First-principles data

* orthorhombic MoCaO4 (space group Cmcm, orthorhombic): DFT (r2SCAN) formation energy -2.69 eV/atom; vs lab value: MoCaO4 (I41/a): formation enthalpy -1541.4 kJ/mol (single crystal, 298 K)
* orthorhombic AlAuY (space group Pnma, orthorhombic): DFT-PBE formation energy -0.83 eV/atom
* monoclinic Li2Na2TeO5 (space group C2/m, monoclinic): hybrid DFT (HSE06) computed band gap 4.23 eV
* hexagonal TcCsH8 (space group P-62m, hexagonal): DFT (r2SCAN) volume 12.2 Å³/atom
* orthorhombic CuYBaSe3 (space group Cmcm, orthorhombic): hybrid DFT (HSE06) computed band gap 1.77 eV
* rhombohedral Ge2O3Br2 (space group R-3, rhombohedral): r2SCAN+D4 volume 23.4 Å³/atom
* tetragonal FeCuI4 (space group I-4, tetragonal): r2SCAN+rVV10 largest atomic moment 3.65 μB, magnetisation 0.00 T, lead of parallel spins over the best other order -30 meV per magnetic atom
* hexagonal elpasolite AlNaCs2F6: DFT (r2SCAN) net magnetic moment 0.00 μB/atom
* CsRb3Cl4 (space group R-3m): evGW0 from r2SCAN least direct gap by evGW0 8.71 eV
* monoclinic VTiO4 (space group Cm, monoclinic): r2SCAN+rVV10 volume 11.1 Å³/atom
* monoclinic Nb2Be2MgS6 (space group Pm, monoclinic): DFT (r2SCAN) formation energy -1.34 eV/atom
* monoclinic V2O3 (space group C2/m, monoclinic): r2SCAN+U density 3.61 g/cm³, energy above competing phases 162 meV/atom; vs lab value: V2O3 (corundum, R-3c): density 4.843 g/cm³
* La2Fe3Co2Ni12 (space group R-3m): DFT (r2SCAN) density 8.43 g/cm³, energy above competing phases 74 meV/atom, states at Fermi level 0.67 per eV per atom
* trigonal BiIrRh2Mg2 (space group P-3m1, trigonal): DFT (r2SCAN) density 11.32 g/cm³, cohesive energy 4.28 eV/atom, states at Fermi level 0.51 per eV per atom
* Na5InS4 (space group P21212): r2SCAN+rVV10 formation energy -1.19 eV/atom
* orthorhombic MnMgTe2 (space group Pnnm, orthorhombic): r2SCAN+rVV10 largest altermagnetic splitting 0.49 eV, mean altermagnetic splitting 0.110 eV, lead of the best altermagnetic order over the best other 18.5 meV per magnetic atom